First-principles data

Compound, Symmetry, Functional, 5p orbital population per Ba atom (occupied states), Occupied Ba 5p band center relative to the Fermi level [eV], 5s orbital population per In atom (occupied states), Occupied In 5s band center relative to the Fermi level [eV], 5p orbital population per In atom (occupied states), Occupied In 5p band center relative to the Fermi level [eV]
Ba3Sr6In, P21/m, DFT (r2SCAN), 6.0, -14.76, 1.7, -5.00, 3.4, -0.96